Calculated properties

RPBE//r²SCAN+rVV10 run on clean Ru(10-10) surface, etch step HBr(g) → Br (on 2 Ru) + H (on 3 Ru) (HBr breaking its H-Br bond), 0.92 nm² cell (remark: not checked against measurements; its electronic state is in doubt; r2SCAN+rVV10's magnetism here may be an artefact) finished: ΔE from the separated reactants to the product = -1.86 eV
RPBE//rev-vdW-DF2 run on CHC(O)O* dissociation to CC(O)O* + H* at the (321) surface of molybdenum (remark: not checked against measurements) finished: energy change of the surface reaction, each species adsorbed on its own = -0.47 eV